Calculated properties

| compound | system | method | remark | VBM shift upon doping, with host-core alignment [eV] | spectral weight P$_{Km}$(k) of the valence band edge state [%] | Zn character at the top of the valence band [%] | shift of the conduction band minimum on doping, referenced to the host atomic cores [eV] | conduction-band-edge spectral weight after doping [%] | Zn character at the bottom of the conduction band [%] |
|---|---|---|---|---|---|---|---|---|---|
| 1.56 at.% Zn-substituted Si (Fd-3m, impurity density 7.7×10²⁰ cm⁻³) | periodic array of neutral dopants, at the undoped r2SCAN lattice, no spin-orbit coupling | TASK on r2SCAN geometries | not checked against measurements | 0.329 | 77 | 9.8 | 0.095 | 98 | 1.0 |